DFT results

Crystal  Space group  Functional  Remark  Formation energy from the elements [eV/atom]
AgGa<sub>2</sub>AsTe<sub>2</sub>  I-4m2, #119  SevenNet-0 (machine-learned potential)  -  -0.30
Ge2Nb2O7  C2/m  PBEsol  -  -2.10
AlRhF<sub>6</sub>  R-3, #148  RPA@r2SCAN  -  -2.68
SrLaAuGa  F-43m, #216  r2SCAN  -  -0.65
scandium(III) selenide  P2<sub>1</sub>/m, #11  r2SCAN  -  -1.95
Li<sub>6</sub>TePo<sub>2</sub>  Immm, #71  r2SCAN  -  -1.07
ZnCd<sub>3</sub>In<sub>2</sub>P<sub>2</sub>N<sub>8</sub>  P1, #1  r2SCAN+D4  doubtful: it includes the strain energy of another functional's geometry  -0.31
Na<sub>3</sub>H<sub>2</sub>F  P-3m1, #164  PBEsol  -  -1.04
TiPdZn<sub>2</sub>  F-43m, #216  LAK  -  -0.34
In<sub>2</sub>PbCl<sub>6</sub>  R3, #146  PET-MAD-S 1.6 (machine-learned potential)  -  -1.30
Si<sub>3</sub>C  Imm2, #44  r2SCAN+SOC  -  0.45
kesterite Cu<sub>2</sub>NiGeS<sub>4</sub>  -  r2SCAN+rVV10  -  -0.46